Computed values

Compound, Space group, Case, Theory, Remark, Result
Rh4PdAl5, P4/mmm, -, GGA-PBEsol, without LO-TO splitting, highest phonon wavenumber at q = 0 (without LO–TO splitting) 404 cm^-1
tetragonal Hf₅N₄(001), I4/m, film 9.1 angstroms in thickness, r2SCAN+SOC, doubtful: it includes the strain energy of another functional's geometry, surface energy σ 1.66 J/m²
Cs2TaVCl12, P2/m, -, vdW-DF-C09, doubtful: it relaxed to a cell whose proportions differ from the given one's by over 8%, hole effective mass (harmonic mean over directions) 1.811 m_0; ω_max(Γ) of the simulation cell 383.2 cm^-1; formation energy referenced to the C2/m phases of CsVCl₆ and CsTaCl₆ 2.412 meV per atom
tetragonal Zn₂Rh₂Ba, I4/mmm, -, HISS, -, density of states within about 0.2 eV of the Fermi energy 0.231 states/eV per atom